Calculated properties

Formula; Functional; q_Hirshfeld(Ti) in the product [e]; q_Hirshfeld(Si) in the product [e]
gas-phase insertion pathway from TiI4 + SiF2 to Ti(SiF2I)I3; ωB97X-D3(BJ); 0.18; 0.28